DFT results

With DFT (r2SCAN), we obtain for ScNiIrAl (F-43m) an atomic volume of 14 Å3/atom.